Simulation summary

compound  symmetry  case  theory  remark  result
MnAsS  Pmn21  (110) surface, ending in AsS over Mn  r²SCAN  -  work function 4.61 eV
(001)-oriented cobalt sulfoantimonide surface  Pbca, #61  Sb-terminated, with Co beneath, from the bulk band edges  r²SCAN  -  ionization energy 5.24 eV
(001)-oriented TaVO4 surface  C2/m, #12  terminated by 2 O, with VO beneath  r2SCAN+U  -  surface energy 0.89 J/m2
MnCl2·H2O  Pnma, #62  neutral missing H atom (v_H), 4c position, (x, y, z) = (0.45, 0.25, 0.15), hydrogen-rich environment  r2SCAN+U+rVV10  -  change of net moment 1 μB
(001)-oriented Cs3HgCl5 surface  Pnma, #62  Cl-terminated, with Cl and 2 Cs beneath, from the bulk band edges  HSE  -  ionization energy 7.68 eV
PtNb8S20  C2/m, #12  -  r2SCAN+rVV10  -  states at Fermi level with spin-orbit coupling 0.26 per eV per atom; cohesive energy with spin-orbit coupling 5.24 eV/atom
Ba2SrGa  Cmcm, #63  -  r2SCAN+rVV10  -  net moment 0.00 μB/atom
Mg2GeSiN4  Pmn2_1, #31  missing Ge atom (v_Ge), growth conditions giving the lowest defect formation energy  r2SCAN with HSE06 band edges  -  formation energy with Fermi level at valence band top (charge +4) 4.29 eV; formation energy with Fermi level at valence band top (charge +3) 4.61 eV; formation energy with Fermi level at valence band top (charge +2) 5.03 eV; formation energy with Fermi level at valence band top (charge +1) 6.46 eV; formation energy with Fermi level at valence band top (charge -1) 9.57 eV; formation energy with Fermi level at valence band top (charge -2) 11.96 eV
CaAl2Si2-type BaCd2As2  -  As interstitial (As_i)  r2SCAN+rVV10 with HSE06 band edges  further charges may be stable  transition level above valence band (0/-1) 0.56 eV; transition level below conduction band (0/-1) 0.42 eV
tetradymite (Bi2Te2S)  -  S interstitial (S_i)  r2SCAN+rVV10 with HSE06 band edges  further charges may be stable  transition level above valence band (+2/0) 0.11 eV; transition level below conduction band (+2/0) 0.67 eV
BiCdS2Br  C2/m, #12  Cd-on-Bi antisite defect (Cd_Bi)  HSE  -  transition level above valence band (+1/-1) 0.57 eV; transition level below conduction band (+1/-1) 2.01 eV
CuScHfS4  Imma, #74  Sc-on-Cu antisite defect (Sc_Cu), growth conditions giving the lowest defect formation energy  r2SCAN with HSE06 band edges  further charges may be stable  formation energy with Fermi level at valence band top (charge +2) -1.37 eV; formation energy with Fermi level at valence band top (charge +1) -0.49 eV; formation energy with Fermi level at valence band top (charge 0) 0.40 eV
(111)-oriented CePt4In surface  F-43m, #216  terminated by half a layer of In, with Pt beneath  r²SCAN  -  work function 4.04 eV
CdAl4As4Se  R3m, #160  missing Cd atom (v_Cd)  r2SCAN with HSE06 band edges  further charges may be stable  emission width at 300 K (electron capture at charge -1) 0.36 eV
(110)-oriented CoPt7 surface  Fm-3m, #225  CoPt3-terminated, with 4 Pt beneath  r²SCAN  -  work function 4.98 eV
Li4La3Ge4  Immm, #71  neutral missing Ge atom (v_Ge), Wyckoff position 4i (0, 0, 0.21), Ge-rich limit  r²SCAN  -  unrelaxed formation energy 2.23 eV
NaRhZrO4  Imma, #74  Na-on-Rh antisite defect (Na_Rh)  r2SCAN with HSE06 band edges  further charges may be stable  zero phonon line (electron capture at charge -1) 2.20 eV; relaxation energy (electron capture at charge -1) 0.83 eV; mean phonon energy (electron capture at charge -1) 64 meV; lower bound on the Huang Rhys factor (electron capture at charge -1) 13.0; classical barrier to nonradiative capture (electron capture at charge -1) 0.57 eV; emission peak if radiative (electron capture at charge -1) 1.37 eV
(10-10)-oriented La3ZrSb5 surface  P6_3/mcm, #193  La-terminated, with Sb beneath  r2SCAN+rVV10  -  tensile surface stress averaged over directions 0.6 N/m
(110)-oriented anti-Th3P4-type Y4Sb3 surface  -  Sb-terminated, with Y beneath  r2SCAN+rVV10  -  work function 3.91 eV
SrLaGa3O7  Cmm2, #35  missing Ga atom (v_Ga), crystallographic site 4e, x/a = 0, y/b = 0.36, z/c = 0.54  r2SCAN with HSE06 band edges  -  unpaired electrons (charge +3) 0.00; unpaired electrons (charge +2) 1; unpaired electrons (charge +1) 0.00; unpaired electrons (charge 0) 1; unpaired electrons (charge -1) 0.00; unpaired electrons (charge -2) 1
(20-1)-oriented La6SbP2Te3 surface  C2/m, #12  terminated by half a layer of Te, with 3 La beneath  r2SCAN+rVV10  -  surface energy 1.11 J/m2
Ba2Sc2(B2O5)(BO3)2  C2/c, #15  -  r2SCAN with HSE06 band edges  only lower bounds  p type limit above valence band 0.79 eV
alpha-TeO2  P41212  Sb on Te's site  r2SCAN with HSE06 band edges  -  unpaired electrons (charge +1) 0.00; unpaired electrons (charge 0) 1; unpaired electrons (charge -1) 0.00
(01-12)-oriented Sr2Zr7O16 surface  R-3, #148  terminated by half a layer of ZrO2, with O beneath, from the bulk band edges  HSE  -  electron affinity 1.51 eV
TiSn9O20  C2/m, #12  Al incorporated on the Sn sublattice (Al_Sn), 2c site (0, 0, 0.5), most favorable growth conditions for this defect  r2SCAN with HSE06 band edges  further charges may be stable  formation energy with Fermi level at valence band top (charge 0) 1.95 eV; formation energy with Fermi level at valence band top (charge -1) 2.85 eV
(001)-oriented Fe(SeO3)F surface  P2_1/c, #14  O-terminated, with Se beneath, from the bulk band edges  r2SCAN+U  -  electron affinity 4.15 eV
(110)-oriented stannite-type Cu2HgSiTe4 surface  -  terminated by half a layer of Cu, with Te beneath  r2SCAN+rVV10  -  surface energy 0.61 J/m2
BaVP  P4/nmm, #129  -  r2SCAN+rVV10  -  exfoliation energy 54.6 meV/Å²; exfoliation energy 137 meV/atom; layer states at Fermi level 0.98 per eV per atom; layer work function 3.11 eV; layer thickness between outermost nuclei 6.17 Å
barium molybdate(VI)  P2_1/m, #11  F incorporated on the O sublattice (F_O), 2e (0.36, 0.25, 0.01), under optimal growth conditions for forming this defect  r2SCAN with HSE06 band edges  further charges may be stable  formation energy with Fermi level at valence band top (charge +1) -2.46 eV; formation energy with Fermi level at valence band top (charge 0) 1.58 eV; formation energy with Fermi level at valence band top (charge -1) 6.70 eV
ScGeSbO6  P4_2nm, #102  missing Sb atom (v_Sb), growth conditions giving the lowest defect formation energy  r2SCAN with HSE06 band edges  -  formation energy with Fermi level at valence band top (charge +3) 5.99 eV; formation energy with Fermi level at valence band top (charge +2) 6.52 eV; formation energy with Fermi level at valence band top (charge 0) 8.78 eV; formation energy with Fermi level at valence band top (charge -1) 10.26 eV; formation energy with Fermi level at valence band top (charge -2) 12.37 eV; formation energy with Fermi level at valence band top (charge -4) 16.75 eV
TlLaGeSe4  Pbca, #61  La-on-Ge antisite defect (La_Ge)  HSE  further charges may be stable  transition level above valence band (+1/-1) 0.61 eV; transition level below conduction band (+1/-1) 1.38 eV
(110)-oriented lanthanum aluminium oxide surface  Imma, #74  terminated by half a layer of LaO3, with Al beneath  r²SCAN  -  surface energy 1.81 J/m2